monoclinic Co2MgSr3O6 (#5) / rigid-ion Morse (force field) (remark: not the ground state) / vt (polycrystal): 2.250 km/s / Debye temperature (elastic): 301.7 K
tetragonal In4Sr3BaN4 (#107) / PET-OMAD-S (machine-learned potential) / vt (polycrystal): 2.417 km/s / Debye temperature (elastic): 289.3 K
monoclinic SnGa2Al2As2Se (#5) / GGA-PBEsol / vt (polycrystal): 2.619 km/s / Debye temperature (elastic): 298.1 K
Mg4MnSe2Te3 (Imm2) / GGA-PBEsol (remark: not the ground state) / vt (polycrystal): 1.778 km/s / Debye temperature (elastic): 192.7 K
triclinic AgCuMo8 (#2) / PET-OMAD-S (machine-learned potential) / vt (polycrystal): 2.642 km/s / Debye temperature (elastic): 357.6 K
orthorhombic NiYB2 (#38) / GGA-PBEsol / vt (polycrystal): 3.429 km/s / Debye temperature (elastic): 481.6 K
tetragonal Zr2SiGeO8 (#82) / PET-OMAD-S (machine-learned potential) / vt (polycrystal): 4.044 km/s / Debye temperature (elastic): 624.0 K
orthorhombic Pt2CoMo (#63) / SevenNet-0 (machine-learned potential) / vt (polycrystal): 1.831 km/s / Debye temperature (elastic): 253.0 K
orthorhombic ZnSrBaGe (#38) / HSE / vt (polycrystal): 1.924 km/s / Debye temperature (elastic): 197.5 K
orthorhombic Hf2SiGe (#31) / PET-MAD-S 1.6 (machine-learned potential) / vt (polycrystal): 2.616 km/s / Debye temperature (elastic): 333.9 K
monoclinic SnTlAlHgBr4 (#8) / PET-MAD-S 1.6 (machine-learned potential) (remark: doubtful: it relaxed to a cell whose proportions differ from the given one's by over 8%) / vt (polycrystal): 1.100 km/s / Debye temperature (elastic): 114.7 K
monoclinic Bi2Ag2Ba2SeS5 (#6) / MACE-MPA-0+D3(BJ) (machine-learned potential) / vt (polycrystal): 1.840 km/s / Debye temperature (elastic): 206.2 K
orthorhombic CrReB2 (#38) / HISS / vt (polycrystal): 4.297 km/s / Debye temperature (elastic): 685.8 K
monoclinic PtHfSrBaO6 (#8) / GGA-PBEsol / vt (polycrystal): 2.598 km/s / Debye temperature (elastic): 368.3 K
monoclinic HgAg2SiTe2Se2 (#7) / MACE-MPA-0 (machine-learned potential) / vt (polycrystal): 1.393 km/s / Debye temperature (elastic): 150.7 K
tetragonal Fe4Re (#139) / GGA-PBEsol / vt (polycrystal): 3.022 km/s / Debye temperature (elastic): 443.5 K
cubic Rb4HI3 (#221) / GGA-PBEsol / vt (polycrystal): 1.307 km/s / Debye temperature (elastic): 121.2 K
BaAgAuSe2 (Cmme) / GGA-PBEsol / vt (polycrystal): 1.391 km/s / Debye temperature (elastic): 161.0 K
trigonal NbTaBaF6 (#149) / GGA-PBEsol / vt (polycrystal): 2.482 km/s / Debye temperature (elastic): 337.1 K
orthorhombic Ca5SSe4 (#71) / GGA-PBEsol / vt (polycrystal): 3.126 km/s / Debye temperature (elastic): 353.9 K
monoclinic Zn2CdMgS4 (#8) / MACE-MPA-0 (machine-learned potential) / vt (polycrystal): 2.522 km/s / Debye temperature (elastic): 299.1 K
Al5P3Se3 (Pmm2) / GGA-PBEsol / vt (polycrystal): 3.103 km/s / Debye temperature (elastic): 365.6 K
orthorhombic PdSrH4 (#71) / DFT-LDA / vt (polycrystal): 2.018 km/s / Debye temperature (elastic): 298.6 K
orthorhombic AgPtMg2 (#47) / r²SCAN / vt (polycrystal): 1.778 km/s / Debye temperature (elastic): 233.1 K